W in place of Ru at the RuAl(110) / 3C-SiC(111) (Si-terminated) coincidence interface, 1 solute per 1.64 nm², 13:20 surface unit cell match, twist angle 16.1°, SiC strain 0.8% and -1.3% by r²SCAN (remark: not checked against measurements; an idealized interface, with no sites tried inside the SiC; the host has moments that may be an artifact) -> E_seg^FS, substitutional solute from bulk RuAl to the RuAl fracture surface (negative = bound) -0.99 eV